Simulation summary

When ZrCo2Al (Pm-3m) is calculated with r²SCAN, the density of states within about 0.4 eV of the Fermi level is 0.431 states/eV per atom, the spin polarisation near the Fermi level is 34.46 %, the shear modulus (Hill average) is 79.63 GPa, the Young's modulus (Hill average) is 203.2 GPa, the elastic constant C11 is 255.4 GPa and the elastic constant C12 is 99.04 GPa.

We ran PBEsol on TiAu9 (C2/m) and found that its density of states within about 0.2 eV of the Fermi level is 0.448 states/eV per atom, its shear modulus (Hill average) is 35.94 GPa, its Young's modulus (Hill average) is 100.9 GPa, its Poisson's ratio (Hill average) is 0.404, its longitudinal speed of sound in a polycrystal is 3.521 km/s and its transverse speed of sound in a polycrystal is 1.414 km/s.

We ran PBEsol on a (1 1 1)-oriented surface of Ta2Co6B (tantalum cobalt boride) (Fm-3m, no. 225) (12.7 Å thick) and found that its net moment is 0.16 μB per atom.

We ran PBEsol on Pd-site Au (site 3 of 5) in cabriite (Pd2CuSn) (with 12.5% gold) and found that its density of states within about 0.4 eV of the Fermi level is 0.465 states/eV per atom.

When Ba2PN3 (0 0 1) (P-1, no. 2) (12.5 Å thick) is calculated with LDA, the ionization potential is 2.85 eV.

We ran r²SCAN on Sc-site Mg in Sc-Zn compound ScZn2 (P-62m, no. 189) (sublattice concentration 1/9) and found that its density of states within about 0.4 eV of the Fermi level is 0.468 states/eV per atom.

When a (100) film of Ba2TiSe4 (about 7 Å thick (on the ordered crystal's own axes), with S for the outermost Se) is calculated with PBEsol (remark: doubtful: the gap is so narrow that the bands may be crossed or inverted), the theoretical smallest direct gap is 0.295 eV.

We ran MGGAC on a (1 0 0)-oriented surface of Ba-Au-Ga compound BaAu2Ga2 (I4/mmm, no. 139) (9.1 Å thick) and found that its density of states within about 0.2 eV of the Fermi level is 0.639 states/eV per atom.

We ran r²SCAN on a neutral Ni-on-Zr antisite (site 3 of 3) in Zr5Ni2 (P-1) (28-atom cell, Zr-rich) and found that its defect formation energy is 1.12 eV.

We ran r²SCAN on In7N6As (P1) and found that its density of states within about 0.4 eV of the Fermi level is 0.053 states/eV per atom.

When the Pt-Cu compound Pt4Cu5 (I4/mmm, no. 139) is calculated with PET-OMat-S (machine-learned potential), the elastic constant C44 is 85.74 GPa, the Poisson's ratio (Hill average) is 0.354, the longitudinal speed of sound in a polycrystal is 4.224 km/s, the transverse speed of sound in a polycrystal is 2.010 km/s and the elastic Debye temperature is 282.0 K.

We ran revPBE0 on Sn4Ge4SeSTe6 (Pm, no. 6) (remark: doubtful) and found that its onset of strong absorption (10 per μm) is 1.406 eV, its reflectance at 589 nm is 67.00 %, its refractive index at 589 nm is 8.545, its extinction coefficient at 589 nm is 3.529, its refractive index at 193 nm is 1.213 and its extinction coefficient at 193 nm is 2.073.